Simulation summary

1. non-crystalline In–Ga–Zn oxide with [In]:[Ga]:[Zn] = 1:3:6, Zn atom (bonded to 3 O and 1 H; to 4 O without the defect; 1.69 Å from the defect) at interstitial H (charge -1; as H on metal; nearest metals Zn at 1.6 Å, Zn at 1.7 Å, Zn at 2.7 Å, Zn at 3.0 Å and Zn at 3.0 Å): r2SCAN meta-GGA (remark: not checked against measurements; a learned potential made the glass; usually not the lowest form at this charge; without the cell's charged background, about 0.2 eV higher per unit of positive charge; with the core hole its sign may differ) initial-state Zn 1s core-level binding energy shift relative to the Zn average in the defect-free film 0.68 eV, Zn 1s binding energy shift in the initial-state approximation, relative to the same atom without the defect 0.09 eV
2. In–O bond-breaking step in the wet etching of In2O3 (modeled by the In(OH)2(H2O)-OIn(OH)2(H2O) cluster) by aqueous HO2⁻ with retention of the etchant's O–O bond, 3 further explicit waters, etchant at 1 mol/L, a path on which the metal first binds the new group: B3LYP-D4/C-PCM (remark: this method missed its lab check; the metal has fewer neighbors than in many solids, so may react far more easily than its film; the metal may hold too few waters; ωB97M-V's barriers on metals are below measured ones; forms with a further bridge, which can be much lower, were left out) free energy rise between the two structures that determine the ωB97M-V barrier (25 °C) 36.4 kJ/mol
3. OH-terminated α-Al2O3(0001) with a bridging-OH coverage of 15.3 per nm², reaction O-H* + (O)2MoCl3* → (O)3MoCl2* + HCl (later ligand exchange; following O-H* + MoCl5 → O-MoCl4* + HCl and then O-H* + O-MoCl4* → (O)2MoCl3* + HCl; the grafted Mo is bonded to two O and one OH of the surface), 1.37 nm² cell: r2SCAN+rVV10 (remark: not checked against measurements; the initial surface has a lower form) reaction energy with products at infinite separation 0.84 eV, reaction energy ΔE before by-product desorption, products adsorbed 0.36 eV
4. amorphous SiO2 with 4.1 OH/nm², reaction MoF6 → MoF5* + F* at a full inhibitor layer of ethanol (bound by EtOH + OH* → C2H5O* + H2O; 3.4 per nm²), 1.45 nm² cell: r2SCAN+rVV10 (remark: one patch of a glass that a learned potential made; the slab has a lower form) q_Bader of the reacting Si atom at the transition state 3.35 e, q_Bader of the reacting O atom at the transition state -1.56 e, q_Bader of the reacting Mo atom at the transition state 3.18 e, q_Bader of the reacting F atom at the transition state -0.68 e
5. amorphous In-Zn oxide (In:Zn = 5:1), In atom (bonded to 6 O at 2.07 to 2.50 Å), defect-free, quenched sample 2: r2SCAN meta-GGA (remark: such values missed their lab check, which had only other elements; a learned potential made the glass; the sign means little, as η is near 1) C_Q(¹¹⁵In) 231 MHz, EFG asymmetry parameter η 0.93
6. hexagonal Al1 C1 V2 (P6_3/mmc), Ru diffusing interstitially: r2SCAN meta-GGA m_Ru at the TS 0.0 μB, transition-state relaxation volume 17.9 Å³, d_min(Ru-Al) at the TS 2.18 Å, d_min(Ru-V) at the TS 2.55 Å
7. gas-phase DEA reaction C6HF5 + e⁻ → C6F5⁻ + H, parent molecule: pentafluorobenzene: ωB97M-V//ωB97X-D3(BJ) (remark: not checked against measurements) 0 K thermochemical threshold energy 1.88 eV
8. M-phase (P21/c) HfO2 (111) film with 5 layers of metal ions and vacuum on both sides, with 3 H2O taken up on each face per 49 Å² cell: r2SCAN+rVV10 (remark: not checked against measurements) (d_1,2 − d_bulk)/d_bulk for cation planes numbered from the surface (mean over both sides of the slab) 0.4 %, (d_2,3 − d_bulk)/d_bulk for cation planes numbered from the surface (mean over both sides of the slab) 0.2 %
9. (2×1)-reconstructed Si(100) surface with each dimer atom capped by a single H, etch step (*Si)2(*SiH)SiH + HCl(g) → (*Si)(*SiH)SiHCl + *SiH (HCl breaking the Si-Si back bond; biaxially strained by +2%), 1.23 nm² cell: r2SCAN+rVV10 change Δp in the outward component of the cell's electric dipole moment from the starting surface to the activated complex -0.22 e Å, Hirshfeld partial charge on the reacting chlorine in the transition state -0.22 e, Hirshfeld partial charge on the reacting hydrogen in the transition state -0.04 e, outward dipole moment of the cell with the products adsorbed, relative to the unreacted surface -0.15 e Å
10. AlN(10-10), with one NH2 on each top Al and one H on each top N, after adsorbing 8.6 HCl per nm², removal of one surface atom as NH3(g), 0.93 nm² cell: r2SCAN+rVV10 (remark: not checked against measurements; an upper bound) removal energy of the most easily removed site found, with surface species providing any ligands 0.70 eV
11. 2H-MoS2 (P63/mmc) with Br on 6.25% of the S sites (2.3×10²¹ cm⁻³), bulk layered crystal, periodic array of neutral dopants, at the undoped r2SCAN+rVV10 lattice, no spin-orbit coupling: TASK on r2SCAN+rVV10 geometries (remark: not checked against measurements; its carriers are neither clearly free nor bound) E_V(doped) − E_V(undoped) with the host cores aligned -0.036 eV, retained spectral weight at the valence band maximum (VBM) 97 %, bromine character of the valence band edge 0.4 %, minority-minus-majority spin splitting of the valence band maximum (VBM) 0.048 eV
12. H-transfer step from adsorbed CH3CCH to the Ru(10-11) surface, CH3CCH* → CH3CC* + H*: harmonic transition-state theory on RPBE//rev-vdW-DF2 log10(k_1/s⁻¹), forward step, T = 200 °C 9.3, log10(k_1/s⁻¹), forward step, T = 300 °C 10.0, log10(k_1/s⁻¹), forward step, T = 400 °C 10.5, log10 of the reverse rate constant in s⁻¹ at 300 °C, per site at unit coverages 5.7, reactive sticking coefficient at 300 °C (log10) 0.0
13. α-AlF3 (R-3c), Mo_i: r2SCAN with HSE06 band edges (remark: a lower state may be missing; less sure for a partly filled d or f shell; an unsure finite-size correction; the carriers may be the host's own; a charge may not be stable; the host's gap may be too narrow) (4+/3+) thermodynamic transition level above the valence band edge 0.87 eV, (4+/3+) thermodynamic transition level below the conduction band edge 9.65 eV
14. loss of H⁺ from [Te(OH)3(H2O)2]⁺ to give [TeO(OH)2(H2O)2] in water: PBE0-D3(BJ)/SMD//B3LYP-D4 with 12 explicit outer waters (remark: the same calculation in ωB97M-V/SMD missed its lab check; the method's mean absolute error on like measurements is 2.2 log units) pKa (25 °C) -0.4
15. Hf0.5Zr0.5O2 with the monoclinic P21/c structure, Ca acceptors on 3.12% of the cation sublattice, O-site vacancies (1.56%) providing charge compensation, clamped to the polar phase's (111) plane at +2% biaxial strain, in its own lowest orientation, one quasi-random Zr16Hf15CaO63 cell: r2SCAN+rVV10 volume per cation 33.73 Å³, σ_in-plane, mean (+ tensile, − compressive) -2.0 GPa
16. orthorhombic Si1 Ti1 (Pnma), 0.2 at.% excess Si: r2SCAN + dilute-defect thermodynamics (remark: this method missed its lab check on diffusion in compounds) effective diffusion activation energy, Si vacancy mechanism, c direction, 300 °C, including vacancy formation and migration 7.08 eV, effective diffusion activation energy, Ti vacancy mechanism, c direction, 300 °C, including vacancy formation and migration 3.99 eV, total effective activation energy along c for diffusion by vacancy pairs (divacancies) at 300 °C, formation plus migration 5.80 eV, effective activation energy of Si interstitial diffusion along the c axis at 300 °C (formation + migration) 4.09 eV